Simulation summary

Ge(110), with one H on each top Ge atom, after adsorbing 1.5 HCl per nm² (1.36 nm² cell) was studied in rev-vdW-DF2//r2SCAN+rVV10 (remark: a rebuilt layer, which a real surface needn't reach; r2SCAN+rVV10 missed its lab check on level shifts), where its vacuum level offset between the modified and unmodified surfaces (modified minus unmodified), referenced to the bulk-like region of the slab equals 0.42 eV.
Within rev-vdW-DF2//r2SCAN+rVV10, Br-terminated Si(100)-(2×1), one Br per dimer atom, after substituting F for 5.1 Br per nm² (in-plane supercell area: 1.18 nm2) (remark: r2SCAN+rVV10 missed its lab check on level shifts) is found to have a vacuum level offset between the modified and unmodified surfaces (modified minus unmodified), referenced to the bulk-like region of the slab of 0.52 eV.
Within r2SCAN+rVV10, GaN(10-10), with one OH on each top Ga and one H on each top N, after replacing 1.0 OH per nm² by Br (0.99 nm² cell) is found to have a vacuum level offset between the modified and unmodified surfaces (modified minus unmodified), referenced to the bulk-like region of the slab of 0.27 eV.
initially clean, unterminated 4H-SiC(112̄0) after adsorbing 7.5 nm⁻² of O (in-plane supercell area: 1.07 nm2) was studied in HSE06//r2SCAN+rVV10 (remark: a rebuilt layer, which a real surface needn't reach; r2SCAN+rVV10 missed its lab check on level shifts), where its vacuum level offset between the modified and unmodified surfaces (modified minus unmodified), referenced to the bulk-like region of the slab equals 0.59 eV.
initially bare α-Al2O3(0001), after replacing 2.9 O per nm² by S (in-plane supercell area: 1.37 nm2) was studied in HSE06//r2SCAN+rVV10 (remark: a rebuilt layer, which a real surface needn't reach), where its vacuum level offset between the modified and unmodified surfaces (modified minus unmodified), referenced to the bulk-like region of the slab equals 2.38 eV.